| Crystal | Case | Method | Remark | Result |
|---|---|---|---|---|
| clean Co(0001) | C atom (bonded to H and 2 C, and to 3 Co of the surface; one of 2 alike) of intact adsorbed Mo(C6H6)2, coverage 1.19 per nm² | PBEsol ΔSCF on r²SCAN+rVV10 geometries | not checked against measurements; partly dissociated, with a bond stretched by over 18% | core-level C 1s binding-energy shift (relative to C bonded to H, 2 C and Mo in gaseous Mo(C6H6)2, after adding the adsorbate-free surface's work function) -0.22 eV |
| fluorinated α-Al2O3(1-102), with 8.2 terminal F and 8.2 bridging F per nm² | recoil ejection of AlF3 from the surface, kick along the outward normal to the group AlF3 as a whole with ligands that it shared with its neighbours, which has 3 Al-O and 4 F-Al bonds to the surface and whose Al lies 1.57 Å below the highest atom, 1.22 nm² cell at 0 K | RPBE on r²SCAN geometries | not checked against measurements | frozen-atom removal energy (to take neutral AlF3 far away with every atom frozen) 8.68 eV |
| adsorbed W monomer at a type-B step (triangular microfacet) on Re(0001) | - | r²SCAN+rVV10 | this method missed its lab check on barriers | hopping barrier on the upper terrace 0.376 eV; hopping barrier along the step's foot 0.465 eV; barrier for descending the step by a hop, from its upper edge 1.671 eV; Ehrlich-Schwoebel barrier by a hop (descent saddle less terrace saddle) 1.300 eV; barrier for descending the step by exchange, from its upper edge 0.884 eV; Ehrlich-Schwoebel barrier by exchange (descent saddle less terrace saddle) 0.512 eV |
| a-GeSe | reaction Ge-Se + CH3OH → Ge-OCH3 + H-Se of one molecule with one Ge-Se bond, at one 2.58 Å bond picked as typical, with the attacked Ge bonded to 2 Se and 1 Ge, and the leaving Se to 3 Ge at angles of 92° and 93° to the bond | transition-state theory on r²SCAN+rVV10 | not checked against measurements; a learned potential made the glass; other bonds change too; may be several orders of magnitude too high; includes a lasting rearrangement of the glass; no tunnelling or back reaction | log10 of the rate per bond in s⁻¹ (in equilibrium with the gas at 1 bar, 25 °C) -28.5 |